crystal; symmetry; system; functional; remark; result
clean (100) surface of TiN; -; "reaction [C4H10N]* + MoCl5 → Cl* + [C4H10N]MoCl4 at a full inhibitor layer of butylamine (bound by BuNH2 → C4H10N* + ½ H2; 5.6 per nm²), 1.78 nm² periodic slab, gas held at 10 Pa"; transition-state theory on optB88-vdW//r²SCAN+rVV10; "not checked against measurements; from a constrained structure, not a true saddle; the top may be a constrained point on the way into the layer; with estimated vibrations"; log10 of the reactive sticking coefficient at 400 °C -1.6
freestanding Al2O3 thin film with (100) surfaces and 6 cation layers derived from the bulk θ structure (C2/m); -; indexed using lattice parameters 11.8, 2.9 and 5.6 Å, 2×1 simulation cell, 5 H2O per 33 Å² added to each of the two surfaces; r²SCAN+rVV10; "not checked against measurements; some molecules are loosely bound and turn easily; sensitive to the arrangement of H"; "layer-averaged cation Bader charge (cation layer 1, numbered from the side with the higher vacuum level) 2.50 e; layer-averaged cation Bader charge (cation layer 2, numbered from the side with the higher vacuum level) 2.51 e; layer-averaged cation Bader charge (cation layer 3, numbered from the side with the higher vacuum level) 2.50 e; layer-averaged cation Bader charge (cation layer 4, numbered from the side with the higher vacuum level) 2.50 e; layer-averaged cation Bader charge (cation layer 5, numbered from the side with the higher vacuum level) 2.51 e; layer-averaged cation Bader charge (cation layer 6, numbered from the side with the higher vacuum level) 2.50 e"
4H-SiC; P63mc; Pb at the C position (Pb(C)), Wyckoff 2b site, 4-fold coordinated by Si, mean neighbour distance 1.88 Å; DD-RSH-CAM; -; spectral width of the emission at room temperature (e⁻ capture, initial q = +1) 0.42 eV
gas-phase dissociation TaF4(OiPr) → TaF4 + OiPr; -; -; ωB97M-V//ωB97X-D3(BJ); not checked against measurements; bond cleavage energy at 0 K 4.69 eV
cubic Y2O3; -; vacant Y site (Va(Y)), net charge +2, electron spin 3/2, host Y site with 6 bonds to O averaging 2.28 Å, symmetry close to C2; DD-PBE0 on HSE06 geometries; "the state is in doubt; the ground state is unsure"; "total spin-up minus spin-down population of the O atoms 3.03 electrons; total spin-up minus spin-down population of the Y atoms -0.03 electrons"
borophosphosilicate glass with a 3:2:14 molar ratio of boron to phosphorus to silicon (model composition Si28B6P4O75); -; reaction Si-O + NH3 → Si-NH2 + H-O of one molecule with one Si-O bond, for one representative 1.61 Å Si–O bond, attacked Si coordinated by 4 O, leaving O by 2 Si, Si–O–Si angle 150°; PBE0-D3(BJ) on r²SCAN+rVV10 geometries; the glass is a bond-switching model; "theoretical band gap E_g at Γ of the pristine host (no molecule present) 7.63 eV; theoretical HOMO–LUMO gap of the reactant-complex cell at Γ 7.53 eV; theoretical HOMO–LUMO gap of the transition-state cell at Γ 7.46 eV; theoretical product-state energy gap of the cell at the Gamma point 7.22 eV"
a free-standing (111) film of 2 cation layers cut from polar orthorhombic (Pca21) Hf0.5Zr0.5O2; -; polar axis c, Hf and Zr in alternate planes, with 4 × (O replaced by 2 F) on each face per 45 Å² cell; r²SCAN+rVV10; "not checked against measurements; it may have no barrier to the lower form; only metastable"; "⟨d_bond⟩ in cation layer 1 from the P+ face 2.104 Å; ⟨d_bond⟩ in cation layer 2 from the P+ face 2.089 Å"
Hf2Si; I4/mcm; Hf_Si-V_Si pair; PBEsol + transition-state theory with r²SCAN vibrations; the same calculation in r2SCAN missed its lab check on diffusion in compounds; log10 of the defect diffusion coefficient along the c axis in cm²/s at 300 °C -22.1